We ran PBEsol on the band of the Si-O stretch of O bonded to Si and Sn (mixed with the Sn-O stretch of O bonded to Si and Sn; one mode per cell) at the reacting site after the step Sn-O-H* + HfCl4 → Sn-O-HfCl3* + HCl (earlier: SnCl4 binds at O-H and loses Cl as HCl, then H2O replaces the grafted group's Cl with OH, releasing HCl (three times)) on α-cristobalite SiO$_2$(101) with a single-silanol density of 4.9 nm⁻² (1.6 nm² per periodic cell) (remark: not checked against measurements; the product may have lower forms) and found that its absolute IR intensity A per cell (E-field perpendicular to the surface) is 260 km/mol. When calcium incorporated on the lithium sublattice in ferroelectric LiNbO$_3$ (R3c, No. 161) is calculated with DD-RSH-CAM (remark: this charge state isn't settled), the d$_{NN}$(Ca–O) at q = +1 is 2.21 Å, the Ca displacement from the ideal lattice site, charge state +1 is 0.26 Å, the d$_{NN}$(Ca–O) at q = 0 is 2.20 Å and the Ca displacement from the ideal lattice site, charge state 0 is 0.28 Å. When the silver interstitial in monoclinic HfO$_2$ (charge 0, spin 1/2, about C1 symmetry, nucleus: O with 4 Hf at 2.06 to 2.38 Å and 1 Ag at 2.32 Å, 2.32 Å from the atom with the most spin) is calculated with HSE06 (remark: this charge is never the stable one), the oxygen-17 hyperfine interaction tensor eigenvalue closest to zero is -38.1 MHz, the ¹⁷O principal hyperfine coupling constant (middle by magnitude) is -38.1 MHz, the ¹⁷O HFC principal value A$_{ii}$ (greatest in magnitude) is -66.0 MHz and the A$_{iso}$^core(¹⁷O) is 7.06 MHz. We ran r²SCAN on the bromine interstitial in cubic WN (Pm$\bar{3}$m, No. 221) (most stable site, Br takes a site of N and pushes that atom out, Br next to 3 W and 7 N, host N/W displaced off the lattice sites) and found that its nearest Br–W separation is 2.38 Å, its nearest Br–N separation is 2.61 Å, its off-centre distance of bromine from the closest ideal nitrogen site (vacated) is 0.42 Å and its d(Br–nearest vacant W site) is 1.6 Å. When P on In's site near the interface of Al2O3 on In-terminated InP(001) (0.4 Å into the InP from interface 1, the upper cation-terminated (001) face of InP against Al2O3, at a site bonded to 3 O + 2 P) is calculated with HSE06 (remark: one site in one model; one charge is only metastable; a charge may be bound only by the small cell; this method missed its lab check; includes rebonding), the ΔQ between the relaxed geometries of charge states 0 and -2 is 18.8 amu^½ Å. We ran a mean-field microkinetic model on rev-vdW-DF2 (worse than guessing on published processes) on thermal ALD of NiAl on Al-terminated NiAl(100) from NiCp(NO), then Al(N(CH3)2)3, then H2 (doses: 10 Pa for 2 s then 100 Pa for 10 s then 100 Pa for 10 s, with 5 s purges) (remark: this model missed its lab check; growth from the precursor alone may be false; the precursor already loosens a ligand as it lands; the model has no sink for the precursor's carbon, so any that stays limits growth; saturation is unsure, as dense layers rebuild the surface; no growth of NiAl, with solid Al2O3 favoured; that may be false, as this functional puts deposition too far uphill; the co-reactant alone keeps depositing its own metal) and found that its net Al GPC at 200 °C is 0.00 atoms/nm², its net Ni GPC at 200 °C is 0.00 atoms/nm², its net Al GPC at 400 °C is 0.00 atoms/nm² and its net Ni GPC at 400 °C is 0.00 atoms/nm². We ran r2SCAN molecular dynamics on a recoiling P atom in GaP (F-43m) (bonded to 4 Ga, 144-atom cell at 0 K, kicked about 3° off [100], 52° from pointing at a bonded neighbour, on a line that passes 1.8 Å from the Ga atom 4.2 Å ahead, one trajectory after a recoil of 13.1 eV) and found that its PKA displacement at t = 433.37 fs is 4.41 Å and its PKA displacement at t = 652.5 fs is 4.08 Å. When a Ga atom (bonded to 4 O at 1.80 to 1.91 Å) in amorphous multicomponent oxide with In, Ga and Zn cations in a mole ratio of 1:3:2 (non-defective cell, melt-quench realization 8) is calculated with r²SCAN (remark: such values missed their lab check; a learned potential made the glass), the C_Q(⁷¹Ga) is 21.3 MHz and the asymmetry parameter η of the electric field gradient tensor is 0.46. When Ga–O bond cleavage in GaCl$_2$(H$_2$O)-OGa(OH)$_2$(H$_2$O) (a cluster model of Ga$_2$O$_3$) by HF$_2$⁻ in aqueous solution (pathway with the entering group first bound to the metal, at 1 M etchant with 3 more explicit waters) is calculated with LC-ωPBE-D3(BJ)/SMD//B3LYP-D4 (remark: this method missed its lab check; the change with temperature is unreliable; another path, with a much lower barrier, may be taken instead; the metal has fewer neighbors than in many solids, so may react far more easily than its film; the metal may hold too few waters; ωB97M-V's barriers on metals are below measured ones; forms with a further bridge, which can be much lower, were left out), the decadic logarithm of the Eyring–Polanyi rate per bond in s⁻¹ at 80 °C with etchant at 1 mol dm⁻³ is 7.2. When the band of the Si-O stretch of O bonded to Ga and Si (mixed with the Ga-O stretch of O bonded to Ga and Si; one mode per cell) at the reacting site after the step O-H* + SiMe3(NMe2) → O-SiMe3* + HNMe2 on amorphous InGaZnO$_4$ with 6.9 OH/nm² (1.2 nm² per periodic cell) is calculated with rev-vdW-DF2 (remark: not checked against measurements; one small patch, and a learned potential made the glass; the product may have lower forms), the absolute IR intensity A per cell (E-field perpendicular to the surface) is 68 km/mol. When a single Zr adatom at an A step (with a square microfacet) of Ag(111) is calculated with transition-state theory on r2SCAN+rVV10 (remark: this method missed its lab check on barriers; the adatom is metastable, as it's lower once it enters or rearranges the surface; functionals disagree on its spin; only a scale, as the barrier is under 3 kT), the adatom jump rate per path on the terrace at 25 °C is 4.9e+11 s⁻¹, the adatom jump rate per path on the terrace at 100 °C is 6.1e+11 s⁻¹, the adatom jump rate per path on the terrace at 250 °C is 7.9e+11 s⁻¹ and the adatom jump rate per path on the terrace at 400 °C is 9.2e+11 s⁻¹. We ran rev-vdW-DF2 on Br substituting for one N atom in the first atomic plane of the N-terminated (10$\bar{1}$1) surface of TaN in the ε phase (Br displaced from the lattice site after relaxation) and found that its signed vertical distance of Br above the clean slab's top atoms is 1.51 Å, its distance of Br from the ideal lattice position is 1.78 Å, its r(Br–nearest Ta) is 2.62 Å, its Br Bader charge is -0.59 e and its maximum host-atom displacement Δr$_{max}$ is 0.18 Å.